DFT results

| Crystal | System | Functional | Remark | Result |
|---|---|---|---|---|
| gas-phase reaction Ru(acac)3 → Ru(acac)2(CH3) + CH3C(O)CHCO | acac: acetylacetonate | r²SCAN-D4//ωB97M-V | the same calculation in ωB97M-V missed its lab check on main-group barriers; the saddle lies below the separated products; a bond opens before this saddle, over an unknown barrier | activation enthalpy at 298 K (one step) 207.6 kJ/mol |
| gas-phase reaction TiF4 + SiH4 → TiHF3 + SiH3F | - | r²SCAN-D4//PBE0-D3(BJ) | not checked against measurements | activation enthalpy at 298 K (one step, from separated reactants) 101.6 kJ/mol |
| protolytic elimination of HCl from WOCl₄ + N₂H₄ to form WO(NH₂NH)Cl₃ in the gas phase | - | PW6B95-D3(BJ)//ωB97X-D3(BJ) | the same calculation in ωB97M-V missed its lab check on activation energies | activation enthalpy at 298 K (from separated reactants, singlet path) -11.6 kJ/mol |
| gas-phase reaction Al(CH3CH(CH2)CH3)2(CH2CHCH2) → AlH(CH3CH(CH2)CH3)(CH2CHCH2) + CH3C(CH2)CH3 | - | RPBE//PBE0-D3(BJ) | the same calculation in ωB97M-V missed its lab check on main-group barriers; a bond opens before this saddle, over an unknown barrier | activation enthalpy at 298 K (one step) 89.9 kJ/mol |
| gas-phase reaction MoCp2 + HOSiH2OSiH2OH → MoH(OSiH2OSiH2OH)Cp2 | second reactant: a molecular model of a pair of neighbouring silanols; surface modeled: silica | r²SCAN-D4//ωB97X-D3(BJ) | not checked against measurements; a proton relay through the neighboring OH wasn't searched, and can be far lower | activation enthalpy at 298 K (from separated reactants, singlet path) -14.7 kJ/mol |
| the gas-phase reaction SiH4 + H2S → SiH3(SH) + H2 | - | PBE0-D3(BJ) | not checked against measurements; the barrier from the reactants' complex may be much higher | activation enthalpy at 298 K (one step, from separated reactants) 179.3 kJ/mol; activation entropy at 298 K and 1 bar (one step, from separated reactants) -120 J/(mol K) |
| gas-phase reaction Zn(NHtBu)2 → Zn(NH2)(NHtBu) + Me2C=CH2 | - | r²SCAN-D4//PBE0-D3(BJ) | not checked against measurements | activation enthalpy at 298 K (one step) 254.5 kJ/mol |
| gas-phase abstraction reaction of O atoms with SiH(CH₃)₃ to give Si(CH₃)₃ and OH | - | ωB97M-V//ωB97X-D3(BJ) | this method missed its lab check on activation energies; a lower saddle may exist | activation enthalpy at 298 K (from separated reactants, triplet path) -7.7 kJ/mol |